We ran r2SCAN on GaCr3S6 [P3m1] and found that its average volume per atom is 18.4 A^3/atom.
We ran r2SCAN on the Ca-Ni-Au compound Ca8NiAu2 [C2/m] and found that its average volume per atom is 32.4 A^3/atom.
When the lanthanum copper aluminum sulfide La2CuAlS5 [Cmc2_1] is calculated with r2SCAN, the average volume per atom is 21.2 A^3/atom.
We ran r²SCAN+rVV10 on C11H15NO2 [P2_1] and found that its average volume per atom is 8.2 A^3/atom.